First-principles data

rSCAN predicts that BaLuCuCoO5 [#99] (remark: doubtful: it includes the strain energy of another functional's geometry) has a formation enthalpy of -2.27 eV/atom.
HSE06+D3(BJ) predicts that NbSnS4 [#10] (on the lattice of NbPtS4) has a mean density of states in a window of roughly ±0.2 eV centred on EF of 0.295 states/eV per atom.
r²SCAN predicts that ordered Ba2.5Sr0.5Ti2O7 [#38] (+0.5% uniaxial strain along [001]) has a strain energy per atom of 0.122 meV/atom and a tension-positive uniaxial stress of 0.815 GPa.
PET-MAD-S 1.6 (machine-learned potential) predicts that MgAt2 [#122] (remark: doubtful: it relaxed to a cell whose proportions differ from the given one's by over 8%) has an elastic stiffness constant C44 of 7.31 GPa, a νH of 0.287, a longitudinal wave speed cL in a polycrystal of 1.681 km s⁻¹, an aggregate shear-wave velocity VS of 0.918 km s⁻¹ and a Debye characteristic temperature from elastic data of 86.42 K.
OFR2 gives Hf5Zn3 [#123] (remark: doubtful: it includes the strain energy of another functional's geometry) a formation enthalpy of -0.20 eV/atom.
LDA gives ordered MoS0.25Se0.75Te [#8] (+3.6% shear strain between [010] and [100]) an average electron effective mass of 0.57 m₀.
PBEsol gives Sc2IrNi2Pt [P-1] a volume per atom of 14.9 Å³/atom.
r²SCAN predicts that LiCuVF6 [#149] (remark: doubtful) has a formation enthalpy of -2.79 eV/atom.
r²SCAN predicts that ordered In0.5Ga0.5Sb0.5As0.5 [#8] (at 0.5 GPa) has a volume per atom of 28.5 Å³/atom.
r²SCAN predicts that ordered NbMn2Ge0.5Si0.5 [#123] (remark: doubtful: it relaxed to a cell whose proportions differ from the given one's by over 8%) has a volume per atom of 15.1 Å³/atom.
HSE06 predicts that CrSCl [Pmmn] (+1% biaxial strain in the (001) plane) has a net magnetic moment μ of 1.00 μB/atom.
PBEsol gives RbCrS2O8 [#147] (+2.4% shear strain between [0001] and [1-100]) (remark: doubtful) a mh* (harmonic average over directions) of 7.987 m₀.
HISS predicts that RhTi4Al5 [#123] has a volume per atom of 15.5 Å³/atom.
PBEsol+DMFT predicts that MnFeRhGe [#216] has a long-time d-shell moment in the paramagnet (maximum over sites) of 3.438 Bohr magnetons and a maximum equal-time d-shell moment of 3.621 Bohr magnetons.
PBEsol gives YAl5B2N8 [#156] a volume per atom of 10.1 Å³/atom.
vdW-DF-cx gives MgCuSTe [P4/mmm] (remark: doubtful: it includes the strain energy of another functional's geometry) a formation enthalpy of -0.57 eV/atom.
rMS-RPBEl predicts that Mn3ZnC2 [P63/mmc] (no spin) (remark: doubtful: it includes the strain energy of another functional's geometry) has a total energy relative to the ferromagnetically initialized calculation of 479.4 meV per Mn atom.
SCAN gives MgCd3Se3Te [Pmm2] a mean density of states in a window of roughly ±0.2 eV centred on EF of 0.121 states/eV per atom.
r²SCAN gives Sr3Sb2O8 [#166] (+1% biaxial strain in the (0001) plane) an average electron effective mass of 0.40 m₀.
LC-ωPBE predicts that Zn2Ti2SnO8 [#12] has a theoretical minimum vertical band gap of 9.877 eV, a Hill-averaged shear modulus GH of 41.21 GPa, a Young's modulus (Voigt–Reuss–Hill average) of 113.7 GPa, a νH of 0.379, a longitudinal wave speed cL in a polycrystal of 6.337 km s⁻¹ and an aggregate shear-wave velocity VS of 2.795 km s⁻¹.
r²SCAN predicts that Ru6CuRhAl16 [#12] (+1% biaxial strain in the (001) plane) has a volume per atom of 13.9 Å³/atom.
BEEF-vdW gives Ir2Pd2CoNi3Si4 [#42] (Fmm2 order) a theoretical band-gap energy of 0.00 eV.
r²SCAN gives NbWSi2C4 [#156] a mean density of states in a window of roughly ±0.2 eV centred on EF of 0.319 states/eV per atom.
r²SCAN predicts that FeSbTe [P21/c] (remark: doubtful) has an average electron effective mass of 2.76 m₀.